Simulation summary

With LAK on r²SCAN geometries, we obtain for an H atom (neighbours Ga at 1.66 Å (which has 3 O), Zn at 1.75 Å (3 O); nearest O at 2.65 and 2.68 Å) at an O vacancy holding one H (charge 0; as H on metal; the missing O was bonded to 1 In, 1 Ga and 2 Zn; nearest metals Ga at 1.9 Å, Zn at 2.0 Å, In at 2.2 Å, Zn at 2.7 Å and Ga at 3.5 Å) in low-density a-InGaZnO$_4$ (ρ = 5.53 g/cm³) (remark: a learned potential made the glass; it may ionize in a larger cell; this form is never the stable one in HSE06) a net s spin on the atom (in its PAW sphere) of 0.008 electrons.

Calculations on a Ga atom (neighbours O at 1.79, 1.82, 1.86 and 1.88 Å; nearest metal Ga at 3.10 Å; 4.55 Å from the defect) at an O vacancy (charge +1; the missing O was bonded to 2 Ga and 2 Zn; nearest metals Ga at 1.8 Å, Zn at 2.1 Å, Ga at 2.4 Å, Zn at 2.5 Å and Ga at 3.4 Å) in amorphous Ga-Zn mixed oxide with a molar Ga-to-Zn ratio of 2:1 with LAK on r²SCAN geometries (remark: a learned potential made the glass; this form is never the stable one in HSE06) yield a net s spin on the atom (in its PAW sphere) of 0.003 electrons, a net p spin on the atom (in its PAW sphere) of 0.004 electrons and a net d spin on the atom (in its PAW sphere) of 0.001 electrons.

With LAK on r²SCAN geometries, we obtain for an In atom (neighbours O at 2.04, 2.12, 2.16, 2.19 and 2.20 Å; nearest metal Zn at 3.03 Å; 3.57 Å from the defect) at an O vacancy holding two H (charge +1; as two H on metals; the missing O was bonded to 2 In and 2 Zn; nearest metals Zn at 1.9 Å, In at 2.1 Å, In at 2.3 Å, Zn at 3.0 Å and Zn at 3.4 Å) in amorphous In-Zn oxide (In:Zn = 1:2) (remark: a learned potential made the glass; this form is never the stable one in HSE06) a net s spin on the atom (in its PAW sphere) of -0.002 electrons, a net p spin on the atom (in its PAW sphere) of -0.002 electrons and a net d spin on the atom (in its PAW sphere) of 0.001 electrons.

With LAK on r²SCAN geometries, we obtain for an In atom (neighbours O at 2.14, 2.15, 2.16, 2.18, 2.18 and 2.23 Å; nearest metal Ga at 3.04 Å; 4.71 Å from the defect) at an O vacancy (charge +1; the missing O was bonded to 2 In and 1 Ga; nearest metals Ga at 1.7 Å, In at 1.9 Å, In at 2.7 Å, Ga at 3.1 Å and Ga at 3.3 Å) in amorphous In-Ga mixed oxide with a molar In-to-Ga ratio of 1:1 (remark: a learned potential made the glass; this form is never the stable one in HSE06) a net s spin on the atom (in its PAW sphere) of 0.002 electrons, a net p spin on the atom (in its PAW sphere) of 0.002 electrons and a net d spin on the atom (in its PAW sphere) of 0.001 electrons.

With LAK on r²SCAN geometries, we obtain for a Zn atom (neighbours O at 1.92, 2.00, 2.01 and 2.05 Å; nearest metal Ga at 2.99 Å; 2.05 Å from the defect) at an O vacancy holding one H (charge 0; as H on metal; the missing O was bonded to 1 Ga and 3 Zn; nearest metals Zn at 1.7 Å, Ga at 1.8 Å, Zn at 2.0 Å, In at 3.2 Å and Ga at 3.5 Å) in a-InGaZnO (In:Ga:Zn = 3:2:1) (remark: a learned potential made the glass; this form is never the stable one in HSE06) a net s spin on the atom (in its PAW sphere) of -0.003 electrons, a net p spin on the atom (in its PAW sphere) of -0.002 electrons and a net d spin on the atom (in its PAW sphere) of 0.006 electrons.

With HSE06 on r²SCAN geometries, we obtain for an H atom (neighbours Zn at 1.70 Å (which has 3 O), In at 2.03 Å (5 O); nearest O at 2.49 and 2.59 Å; H at 1.84 Å) at an O vacancy holding two H (charge +1; as two H on metals; the missing O was bonded to 2 In and 2 Zn; nearest metals Zn at 1.8 Å, Zn at 2.4 Å, In at 2.5 Å, In at 2.6 Å and Zn at 2.7 Å) in amorphous In-Zn mixed oxide with a molar In-to-Zn ratio of 1:3 (remark: a learned potential made the glass; the structure isn't a minimum in HSE06; this form is never the stable one in HSE06) a net s spin on the atom (in its PAW sphere) of 0.174 electrons.

Calculations on an In atom (neighbours O at 2.05, 2.06, 2.07, 2.12 and 2.48 Å; nearest metal Ga at 3.09 Å; 2.77 Å from the defect) at interstitial H (charge 0; as H on metal; nearest metals Zn at 1.7 Å, In at 2.1 Å, Zn at 2.6 Å, In at 2.8 Å and In at 3.0 Å) in amorphous In-Ga-Zn oxide (In:Ga:Zn = 2:1:1) with LAK on r²SCAN geometries (remark: a learned potential made the glass; the structure isn't a minimum in HSE06; this form is never the stable one in HSE06) yield a net s spin on the atom (in its PAW sphere) of -0.002 electrons, a net p spin on the atom (in its PAW sphere) of -0.002 electrons and a net d spin on the atom (in its PAW sphere) of -0.001 electrons.

With HSE06 on r²SCAN geometries, we obtain for an O atom (neighbours Ga at 1.78 Å (which has 4 O), Ga at 1.78 Å (3 O); 3.3 Å from the defect) at an O vacancy (charge +1; the missing O was bonded to 4 Ga; nearest metals Ga at 1.7 Å, Ga at 2.1 Å, Ga at 2.2 Å, Ga at 2.3 Å and Ga at 3.3 Å) in amorphous Ga2O3 (remark: a learned potential made the glass; this form is never the stable one in HSE06) a net s spin on the atom (in its PAW sphere) of 0.003 electrons and a net p spin on the atom (in its PAW sphere) of 0.051 electrons.

Calculations on a Ga atom (neighbours O at 1.85, 1.88 and 1.89 Å; nearest metal Ga at 2.87 Å; 1.87 Å from the defect) with the most spin in its sphere at an O vacancy holding one H (charge 0; as H on metal; the missing O was bonded to 3 Ga; nearest metals Ga at 1.9 Å, Ga at 1.9 Å, Ga at 2.0 Å, Ga at 3.3 Å and Ga at 3.3 Å) in a-InGaZnO (In:Ga:Zn = 1:3:2) with HSE06 on r²SCAN geometries (remark: a learned potential made the glass; it may ionize in a larger cell; this form is never the stable one in HSE06) yield a net s spin on the atom (in its PAW sphere) of 0.187 electrons, a net p spin on the atom (in its PAW sphere) of 0.127 electrons and a net d spin on the atom (in its PAW sphere) of 0.003 electrons.

With HSE06 on r²SCAN geometries, we obtain for an O atom (neighbours Ga at 1.78 Å (which has 3 O), Ga at 1.79 Å (4 O), Zn at 2.25 Å (5 O); 2.64 Å from the defect) at an O vacancy (charge +1; the missing O was bonded to 1 Ga and 3 Zn; nearest metals Ga at 1.8 Å, Zn at 1.9 Å, Zn at 2.1 Å, Zn at 2.6 Å and Zn at 3.3 Å) in a-InGaZnO (In:Ga:Zn = 1:3:6) (remark: a learned potential made the glass; this form is never the stable one in HSE06) a net s spin on the atom (in its PAW sphere) of 0.006 electrons and a net p spin on the atom (in its PAW sphere) of 0.056 electrons.

With r²SCAN, we obtain for a Zn atom (neighbours O at 1.95, 1.98, 2.03 and 2.13 Å; nearest metal Zn at 2.87 Å; 3.05 Å from the defect) at an O vacancy (charge +1; the missing O was bonded to 4 Zn; nearest metals Zn at 1.8 Å, Zn at 2.3 Å, Zn at 2.5 Å, Zn at 2.7 Å and Zn at 3.1 Å) in amorphous Ga-Zn oxide (Ga:Zn = 1:5) (remark: a learned potential made the glass; it may ionize in a larger cell; this form is never the stable one in HSE06) a net s spin on the atom (in its PAW sphere) of 0.006 electrons, a net p spin on the atom (in its PAW sphere) of 0.005 electrons and a net d spin on the atom (in its PAW sphere) of 0.005 electrons.

Calculations on a Ga atom (neighbours O at 1.84, 1.85, 1.89 and 1.92 Å; nearest metal Ga at 3.14 Å; 4.67 Å from the defect) at an O vacancy (charge +1; the missing O was bonded to 2 Ga and 1 Zn; nearest metals Ga at 1.9 Å, Zn at 1.9 Å, Ga at 2.5 Å, Zn at 3.0 Å and Ga at 3.4 Å) in amorphous Ga-Zn mixed oxide with a molar Ga-to-Zn ratio of 1:1 with r²SCAN (remark: a learned potential made the glass; this form is never the stable one in HSE06) yield a net s spin on the atom (in its PAW sphere) of 0.001 electrons, a net p spin on the atom (in its PAW sphere) of 0.002 electrons and a net d spin on the atom (in its PAW sphere) of 0.001 electrons.

With r²SCAN, we obtain for a Ga atom (neighbours O at 1.78, 1.86 and 1.87 Å; nearest metal Ga at 2.88 Å; 1.71 Å from the defect) with the most spin in its sphere at an O vacancy (charge +1; the missing O was bonded to 2 Ga and 1 Zn; nearest metals Ga at 1.7 Å, Ga at 1.7 Å, Zn at 2.2 Å, Zn at 2.7 Å and Zn at 3.6 Å) in amorphous Ga-Zn mixed oxide with a molar Ga-to-Zn ratio of 1:2 (remark: a learned potential made the glass; this form is never the stable one in HSE06) a net s spin on the atom (in its PAW sphere) of 0.044 electrons, a net p spin on the atom (in its PAW sphere) of 0.080 electrons and a net d spin on the atom (in its PAW sphere) of 0.013 electrons.

With r²SCAN, we obtain for a Ga atom (neighbours O at 1.81, 1.86, 1.87 and 1.89 Å; nearest metal Ga at 3.09 Å; 5.15 Å from the defect) at an O vacancy holding one H (charge 0; as H on metal; the missing O was bonded to 2 Ga and 1 Zn; nearest metals Ga at 1.6 Å, Ga at 1.8 Å, Zn at 2.2 Å, Ga at 2.9 Å and Ga at 3.1 Å) in amorphous Ga-Zn oxide (Ga:Zn = 5:1) (remark: a learned potential made the glass; it may ionize in a larger cell; this form is never the stable one in HSE06) a net s spin on the atom (in its PAW sphere) of 0.009 electrons, a net p spin on the atom (in its PAW sphere) of 0.003 electrons and a net d spin on the atom (in its PAW sphere) of 0.001 electrons.

Calculations on an In atom (neighbours O at 2.08, 2.09, 2.18, 2.39 and 2.53 Å; nearest metal Zn at 3.24 Å; 1.98 Å from the defect) with the most spin in its sphere at an O vacancy (charge +1; the missing O was bonded to 3 In; nearest metals In at 2.0 Å, In at 2.0 Å, In at 2.2 Å, Ga at 3.5 Å and Zn at 3.7 Å) in a-InGaZnO (In:Ga:Zn = 3:1:2) with r²SCAN (remark: a learned potential made the glass; this form is never the stable one in HSE06) yield a net s spin on the atom (in its PAW sphere) of 0.059 electrons, a net p spin on the atom (in its PAW sphere) of 0.051 electrons and a net d spin on the atom (in its PAW sphere) of 0.006 electrons.

Calculations on an O atom (neighbours Ga at 1.87 Å (which has 4 O), Zn at 1.93 Å (4 O), In at 2.06 Å (3 O); 3.46 Å from the defect) at an O vacancy (charge +1; the missing O was bonded to 1 In, 1 Ga and 2 Zn; nearest metals In at 1.8 Å, Zn at 2.4 Å, Zn at 2.4 Å, Ga at 2.7 Å and Zn at 3.4 Å) in a-InGaZnO (In:Ga:Zn = 1:1:2) with r²SCAN (remark: a learned potential made the glass; this form is never the stable one in HSE06) yield a net s spin on the atom (in its PAW sphere) of 0.004 electrons and a net p spin on the atom (in its PAW sphere) of 0.060 electrons.

Calculations on an O atom (neighbours Zn at 1.90 Å (which has 3 O), Zn at 2.00 Å (4 O), In at 2.05 Å (4 O); 2.77 Å from the defect) at an O vacancy holding one H (charge 0; as H on metal; the missing O was bonded to 1 In and 3 Zn; nearest metals Zn at 1.9 Å, Zn at 2.0 Å, In at 2.2 Å, Zn at 2.2 Å and Zn at 3.1 Å) in a-InGaZnO (In:Ga:Zn = 5:1:6) with LAK on r²SCAN geometries (remark: a learned potential made the glass; it may ionize in a larger cell; this form is never the stable one in HSE06) yield a net s spin on the atom (in its PAW sphere) of 0.006 electrons and a net p spin on the atom (in its PAW sphere) of 0.022 electrons.